First-principles data

Compound & Symmetry & Case & Functional & Remark & Result \\
\hline
VW & Cmmm & (1 0 0)-oriented surface, 4.6 Å thick layer & r2SCAN+D3(BJ)-ATM & - & density of states within about 0.2 eV of the Fermi level 1.737 states/eV per atom \\
ordered Cd$_{0.25}$Zn$_{0.75}$Se & Amm2 & tellurium-for-selenium substitution (next to 2 Cd and 2 Zn), on 1 of 16 sublattice sites & MS1 & doubtful: it includes the strain energy of another functional's geometry & substitution energy 0.73 eV \\
ZnN$_{2}$O$_{6}$ & Pa-3 & neutral zinc vacancy, 36 atoms per supercell & r2SCAN & - & net spin moment of the cell 2.001 μB; largest spin moment on one atom 0.113 μB \\
Sn5Ge3Si4 & Pm & Bi substituting for Sn (site 5 of 5), 1 in 10 & PBEsol & - & substitution energy 0.67 eV \\
Ca$_{4}$Zn$_{3}$Sn & R-3m & (10-10)-oriented surface, 7.5 Å thick layer & r2SCAN+SOC & doubtful: it includes the strain energy of another functional's geometry & surface energy 0.81 J/m² \\
MgYPd$_{5}$P$_{2}$ & P4/mmm & neutral magnesium vacancy, supercell size: 36 atoms, reference: pure elements & HSE06 & doubtful: it includes the strain energy of another functional's geometry & formation energy 3.18 eV \\
Pb$_{3}$S$_{2}$Se & C2/c & - & r2SCAN & doubtful & electron effective mass 0.17 electron masses \\
VPd$_{3}$Cu$_{2}$ & - & (101)-oriented film, approximately 13 Å in thickness, {301}-oriented in the parent tetragonal frame, gold in place of the outermost copper & mBEEF & - & work function 4.79 eV \\